Simulation summary

| Formula | Space group | System | Method | Remark | Result |
|---|---|---|---|---|---|
| orthorhombic SiSe2 | Ibam | neutral Si vacancy, Si-rich | r2SCAN+rVV10 | - | total magnetic moment change ΔM 0.0 Bohr magnetons |
| tetragonal CrMoO6Ti(110) slab | P42nm, #102 | terminated by 3 O over Cr2Ti2Mo2O6, from the bulk band edges | r2SCAN+U | - | electron affinity (EA) 5.35 eV |
| B-Nb2O5 | C2/c, #15 | point defect H_i | HSE | further charges may be stable | transition level ε(1+/0) measured from the VBM 3.56 eV; donor ionization energy (1+/0) 0.54 eV |
| monoclinic Cu5Pt2 | C2/m, #12 | Cu_Pt + Pt_Cu antisite pair, charge: 0 | r²SCAN | - | swap energy ΔE_swap for two nearby atoms -0.08 eV |